| Formula | Space group | System | Functional | Remark | Result |
|---|---|---|---|---|---|
| Ca2PtO4 | Cmmm, orthorhombic | - | GGA-PBEsol | - | volume per atom 14.3 Å³/atom |
| Ru3PtNi2 | Pmma | - | DFT-LDA | - | density of states N(E) averaged over approximately EF ± 0.4 eV 1.448 states/eV per atom |
| TiWMoCo | Imm2, orthorhombic | - | r²SCAN | - | calculated bandgap energy 0.00 eV |
| C8H6N2O2Se4 | P-1 | - | rVV10 | - | volume per atom 13.0 Å³/atom |
| Mg2PdO3 | Immm, orthorhombic | under +6.75% shear between [100] and [010] | r²SCAN | - | average distance from each atom to its closest neighbor 2.089 Å; shortest O–X distance (X in the first shell) 2.058 Å; distance from O to its farthest first-shell neighbor 2.281 Å |
| NiPd5Si3 | I-4m2, tetragonal | ε_[100] = -0.5%, uniaxial | HSEsol | - | density of states N(E) averaged over approximately EF ± 0.2 eV 0.333 states/eV per atom; strain energy per atom 0.203 meV/atom; uniaxial stress σ (positive in tension) -0.899 GPa |
| Zr6AuSn | Pm-3, cubic | - | AM05 | - | density of states N(E) averaged over approximately EF ± 0.2 eV 0.603 states/eV per atom |
| CsTiSe2 | C2/c, monoclinic | under biaxial strain of -3% in the (100) plane | r²SCAN | - | max. atomic spin moment ms 0.877 Bohr magnetons; strain energy per atom 8.222 meV/atom; mean in-plane stress (negative in compression) -1.171 GPa |
| Li2MgCdSb2 | P-4m2, tetragonal | - | GGA-PBEsol | - | bulk modulus K 41 GPa |
| Bi3CuSiSe7 | P6_3, hexagonal | - | PET-MAD-S 1.6+D3(BJ) (machine-learned potential) | without LO-TO splitting | top zone-centre optical mode 443 cm⁻¹ |
| WCu5 | P-62m, hexagonal | fixed WNi5 cell | DFT-LDA | - | density of states N(E) averaged over approximately EF ± 0.2 eV 0.319 states/eV per atom |
| WMo2S2Se2Te2 | P3m1 | P3m1 order with 4% unlike pairs | GAM | doubtful: it includes the strain energy of another functional's geometry | enthalpy of formation -0.16 eV atom⁻¹ |